Crystal; Space group; Case; Functional; Remark; Result; measured
La2Bi4O8BrCl; No. 139; -; PBEsol; -; volume 18 Å³ per atom; -
NiCr2TiO6; No. 146; -; SCAN0; -; net moment 0.4 μB per atom; -
TlSb2Se; No. 2; -; PBEsol; -; "density 7.137 g/cm³; mean distance to the nearest neighbour 2.801 Å; lattice constant a 4.185 Å; lattice constant b 6.966 Å; lattice constant c 8.827 Å; mean distance from the Tl site to its 4 nearest neighbours 2.847 Å"; -
ZrTiSe4; No. 10; -; HSE06; doubtful: it includes the strain energy of another functional's geometry; energy of formation -1.4 eV per atom; -
Mg2MnAs2O8; No. 2; -; PBEsol; doubtful; mean electron mass 0.45 electron masses; -
ZrTa2Fe3; P4/mmm; no spin; TM; -; density of states within about 0.4 eV of the Fermi level 1.084 states/eV per atom; -
Sr3ZrTi2O9; No. 65; P = 6 GPa; evGW@r²SCAN; -; calculated smallest direct gap 5.115 eV; -
TiZrSnSe6; No. 149; -; rev-vdW-DF2; -; "elastic constant C44 10.70 GPa; Poisson's ratio (Hill average) 0.280"; -
4H-germanium carbide; -; -4.5% [0001] uniaxial strain; GFN1-xTB (tight binding); -; calculated band gap 3.2 eV; -
C17Fe5NiO16; No. 2; -; r²SCAN+D3(BJ); doubtful: the cell isn't fully relaxed; calculated smallest direct gap 1.813 eV; -
CoPd5; P-6m2; +1.6% biaxial strain in the (0001) plane, other dimensions held; PBEsol+DMFT; -; calculated band gap 0.0 eV; -
ThCr2Si2-type BaPd2As2; -; P = 3 GPa; PBEsol; -; "lattice constant a 4.403 Å; lattice constant c 10.26 Å; density 8.350 g/cm³; mean distance to the nearest neighbour 2.703 Å; shortest distance from Ba to its first shell of neighbours 3.377 Å; longest distance from Ba to its first shell of neighbours 3.820 Å"; BaPd2As2 (high-temperature form, ThCr2Si2 type, I4/mmm) at ambient pressure: a = 4.486, c = 10.315 Å